compound; system; method; remark; result
SiH3SiHSiH3 adsorbed on Ru/Si-terminated CsCl-type RuSi(110) precovered with 2.1 tmm per nm²; 0.97 nm² cell, tmm: trimethylenemethane; rev-vdW-DF2; "the surface itself rearranges; a bond is so stretched that an adsorbate may be little more than its pieces; the layer rearranges into a higher form than its reference, and a lower one may exist"; "shortest Si(adsorbate)–Si(surface) bond length 2.45 Å; d(Si_ads–Ru_surf), shortest 2.38 Å; d(H_ads–Ru_surf), shortest 1.66 Å; longest Si–H bond in the adsorbed species 1.89 Å; Si–Si bond length in the adsorbate 2.46 Å"
SiH₃SiH₂ adsorbate on the NiSi(111) slab with mixed Ni–Si termination and a pre-existing adlayer of 1.7 CH₂CHCH₂ units per nm²; surface cell area 1.16 nm²; rev-vdW-DF2; -; "shortest Si(adsorbate)–Si(surface) bond length 2.31 Å; d(Si_ads–Ni_surf), shortest 2.54 Å; d(H_ads–Ni_surf), shortest 1.68 Å; longest Si–H bond in the adsorbed species 1.61 Å; Si–Si bond length in the adsorbate 2.36 Å"